intermetallic MgRh2Ni (I-4m2, tetragonal) by hybrid DFT (HSE06) (remark: doubtful: the average over energy may be far from the value at the Fermi level itself, and can even change the other way) => density of states within about 0.4 eV of the Fermi level 0.584 states/eV per atom
Ga7AlN6As2 (P3m1, trigonal), substitutional Zn impurity at the Ga site (Zn_Ga) (site 4 of 7), substituted fraction x = 1/21 by HISS => density of states within about 0.4 eV of the Fermi level 0.053 states/eV per atom
intermetallic Cs5Hg19 (I4/m, tetragonal), substitutional Au impurity at the Hg site (Au_Hg) (4-fold site), substituted fraction x = 1/19 by DFT (r2SCAN) => density of states within about 0.4 eV of the Fermi level 0.359 states/eV per atom
Ag5Pb2O6 (silver lead oxide) (P-31m, trigonal), substitutional Fe impurity at the Ag site (Fe_Ag) (3-fold site), substituted fraction x = 1/10 by hybrid DFT (HSE06) => density of states within about 0.4 eV of the Fermi level 0.051 states/eV per atom, spin polarisation near the Fermi level -0.71 %, net spin moment of the cell 4.039 μB, largest spin moment on one atom 3.487 μB